With HSE06, we obtain for monoclinic NaFeP₂O₆F₂ (P2₁/c) a largest absolute integrated magnetization in any Fe atomic sphere of 4.11 Bohr magnetons.